DFT results

At the r²SCAN level, the (10-10) surface of hexagonal GaZr3C2 in P63/mmc, hexagonal shows an electron work function of 3.39 eV.
According to LDA, the (011) surface of orthorhombic Ti3ON in Imm2, orthorhombic has a surface energy γ of 2.41 J m-2.
According to r²SCAN, sulvanite Cu3VS4 in P-43m has a formation energy of -0.72 eV atom⁻¹.
According to r2SCAN0, Ba7Sr8LuO2(O2)15 in P1 has a calculated Eg of 4.44 eV.